| Crystal | Symmetry | Theory | Result |
|---|---|---|---|
| RuO2 | P42/mnm | r2SCAN | Ru 4d PDOS at E_F (states/eV/Ru atom) 0.79; O 2p PDOS at E_F (states/eV/O atom) 0.16 |
| TbFe4Al8 | I4/mmm | r2SCAN | Tb 5d PDOS at E_F (states/eV/Tb atom) 0.53; Fe 3d PDOS at E_F (states/eV/Fe atom) 0.91; Al 3p PDOS at E_F (states/eV/Al atom) 0.19 |
| Ni4 P3 Sc1 | P4/mmm, no. 123 | r2SCAN | Sc 3d PDOS at E_F (states/eV/Sc atom) 0.65; Ni 3d PDOS at E_F (states/eV/Ni atom) 0.62; P 3p PDOS at E_F (states/eV/P atom) 0.29 |
| Bi1 Ca2 Pd4 Sb3 | P-4m2, no. 115 | r2SCAN | Ca 3d PDOS at E_F (states/eV/Ca atom) 0.25; Pd 4d PDOS at E_F (states/eV/Pd atom) 0.25; Bi 6s PDOS at E_F (states/eV/Bi atom) 0.032; Bi 6p PDOS at E_F (states/eV/Bi atom) 0.31; Sb 5s PDOS at E_F (states/eV/Sb atom) 0.045; Sb 5p PDOS at E_F (states/eV/Sb atom) 0.45 |
| C1 Sc4 Si2 | C2/m, no. 12 | r2SCAN | Sc 3d PDOS at E_F (states/eV/Sc atom) 0.57; Si 3p PDOS at E_F (states/eV/Si atom) 0.15; C 2p PDOS at E_F (states/eV/C atom) 0.097 |
| As2 Ir1 Ti6 | P-62m, no. 189 | r2SCAN | Ti 3d PDOS at E_F (states/eV/Ti atom) 0.86; Ir 5d PDOS at E_F (states/eV/Ir atom) 0.25; As 4s PDOS at E_F (states/eV/As atom) 0.005; As 4p PDOS at E_F (states/eV/As atom) 0.043 |
| Re1 V2 | I4/mmm, no. 139 | r2SCAN | V 3d PDOS at E_F (states/eV/V atom) 0.43; Re 5d PDOS at E_F (states/eV/Re atom) 0.15 |
| Rh2 S2 Sc7 | Imm2, no. 44 | r2SCAN | Sc 3d PDOS at E_F (states/eV/Sc atom) 0.80; Rh 4d PDOS at E_F (states/eV/Rh atom) 0.18; S 3p PDOS at E_F (states/eV/S atom) 0.026 |